Calculated properties

In3SeF7 [P3m1, trigonal] / LDA / atomic volume 19.8 A^3/atom
Sc3Cu3Se4S2 [Cm, monoclinic] / PBEsol / heat of formation -1.19 eV per atom
Ag13In2 [P-1, triclinic], (110) slab, film 7.8 angstroms in thickness / r2SCAN (remark: doubtful) / average DOS within approximately ±0.2 eV of the Fermi level 0.378 states/eV per atom
BaAu2GaGe [Cmme, orthorhombic], copper at the gallium position, 1 of 6 replaced / WC / average DOS within approximately ±0.4 eV of the Fermi level 0.495 states/eV per atom
TiNbGe [P4/nmm, tetragonal], (101) slab, film 9.7 angstroms in thickness / r2SCAN / average DOS within approximately ±0.2 eV of the Fermi level 0.903 states/eV per atom
Nb2Mo4IrAl [Pm, monoclinic], neutral niobium vacancy (site 1 of 2), 32-site supercell, all Δμ = 0 relative to the elemental phases / r²SCAN+SOC (remark: doubtful: it includes the strain energy of another functional's geometry) / formation energy E_f 3.19 eV
Bi3Sb3Se2Te7 [P3m1], S substituting for Te (site 7 of 7), 1 in 21 / LDA / substitution energy E_sub -0.21 eV
SrPdP [P-6m2, hexagonal], (11-20) slab, film 10.2 angstroms in thickness / LDA (remark: doubtful: it includes the strain energy of another functional's geometry) / specific surface energy 1.25 J m-2
Ba3Mg4Zn4 [I-42m, tetragonal], lanthanum at the barium position, 1 of 9 replaced / HISS / average DOS within approximately ±0.4 eV of the Fermi level 0.679 states/eV per atom
PbCdSe2 [P6_3mc, hexagonal], (10-10) slab, film 11.0 angstroms in thickness / rev-vdW-DF2 / E_vac − E_VBM 5.49 eV
Mg3ScNi4 [P4/mmm, tetragonal], (110) slab, film 8.7 angstroms in thickness / BLYP (remark: doubtful: it includes the strain energy of another functional's geometry) / specific surface energy 1.08 J m-2
Mo7WN8 [C2/m] / r2SCAN / average bond length from Mo to its 6 closest atoms 2.172 Å / average bond length from W to its 6 closest atoms 2.203 Å
Na2LiScCl6 [R3, rhombohedral], neutral scandium vacancy, 40 atoms/cell / r2SCAN / average outward relaxation of the first-neighbor shell around the defect -0.166 Å / displacement d_max of the most displaced host atom 0.816 Å
Sc2InN3 [Pmmn, orthorhombic], (010) slab, film 9.1 angstroms in thickness / r²SCAN+D3(BJ)+SOC / E_vac − E_VBM 4.00 eV
NbW4Mo5 [P4/mmm, tetragonal], neutral antisite molybdenum on the niobium sublattice, 40 atoms/cell / r²SCAN+SOC / average DOS within approximately ±0.4 eV of the Fermi level 0.487 states/eV per atom
CuSn2GaO4 [C2/m, monoclinic], sulfur at the oxygen position (next to 1 Ga and 3 Sn), 1 of 16 replaced / r2SCAN / substitution energy E_sub 3.22 eV
niobium ditelluride [P6_3/mmc, hexagonal], two-dimensional (2D) nanosheet, 2 ML / LDA (VWN) / average DOS within approximately ±0.2 eV of the Fermi level 0.845 states/eV per atom
CdZn2S2Te [Imm2, orthorhombic], phosphorus at the tellurium position, 1 of 5 replaced / LDA (remark: doubtful: it includes the strain energy of another functional's geometry) / substitution energy E_sub 0.81 eV
TaW2MoN4 [P-6m2], (11-20) surface, 5.7 Å film / HSE06 / E_vac − E_F 3.97 eV
HfZr2NbN4 [P2/m, monoclinic] / HSE12s / average DOS within approximately ±0.4 eV of the Fermi level 0.309 states/eV per atom
TiTaC [P3m1] / r2SCAN / atomic volume 13.4 A^3/atom
Zr6PtPd [I4/mmm], (100) surface, 11.7 Å film / HSE12s / calculated E_gap 0.00 eV
RuAl8, (100) thin film, film thickness ~13 Å, {110}-oriented with respect to the parent cubic axes, Co in place of the outermost Al / N12 / E_vac − E_F 4.35 eV
VCrFe2 [F-43m, cubic], ruthenium at the iron position (next to 4 Cr and 4 Fe), with 25% ruthenium / WC / average DOS within approximately ±0.4 eV of the Fermi level 1.063 states/eV per atom / spin polarization near E_F 12.42 % / total magnetic moment per cell 5.401 Bohr magnetons / largest single-site spin moment (m_max) 2.047 Bohr magnetons